When I trapped at a vacancy in Ni (#225) (FM spin configuration) is calculated with r2SCAN on rescaled RPBE geometries (remark: not checked against measurements; the lowest interstitial has a host atom off its site, which may take a high barrier to reach; in the undisturbed crystal it would dissolve less, bind to vacancies more strongly and perhaps move faster; the small cell strains the interstitial, raising its energy; this functional tends to overestimate metals' moments), the log10 of the vacancy concentration per host atom required to trap 50% of the I at 100 °C is -83.2, the log10 of the vacancy concentration per host atom required to trap 50% of the I at 400 °C is -45.5 and the log10 of the vacancy concentration per host atom required to trap 50% of the I at 800 °C is -28.0.
When I trapped at a vacancy of Ti in TiC (#225) is calculated with DFT-r2SCAN (remark: not checked against measurements; the small cell strains the interstitial, raising its energy; the lone vacancy reconstructs, with host C displaced off the lattice sites), the log10 of the vacancy concentration per host atom required to trap 50% of the I at 100 °C is -78.9, the log10 of the vacancy concentration per host atom required to trap 50% of the I at 400 °C is -43.1 and the log10 of the vacancy concentration per host atom required to trap 50% of the I at 800 °C is -26.6.